Simulation summary

With PBE0-D3(BJ)//ωB97X-D3(BJ), we obtain for the gas-phase dissociative ionization e⁻ + InMe2(SMe) → InMe(SMe) + CH3⁺ + 2 e⁻ (remark: not checked against measurements) a thermochemical threshold energy at 0 K of 12.55 eV.